Simulation summary

TcTe7S4O28 (P1) was studied in r²SCAN+rVV10 (remark: the magnetic order is undecided), where its magnetic moment per atom equals 0.07 μB/atom. Within r²SCAN, Ag3Hg (Amm2) is found to have a magnetic moment per atom of 0.00 μB/atom. spinel Li2MgTi3O8 was studied in PBEsol, where its magnetic moment per atom equals 0.00 μB/atom. Within r²SCAN, Nb11N14 (R3) is found to have a magnetic moment per atom of 0.00 μB/atom.